First-principles data

According to DD-RSH-CAM, interstitial Co in MgZn3Se4 (P-43m) (an ordered alloy) has a distance from the Co atom to its nearest neighbour, Se (charge +2) of 2.49 Å and a distance from the Co atom to its nearest neighbour, Zn (charge +1) of 2.63 Å.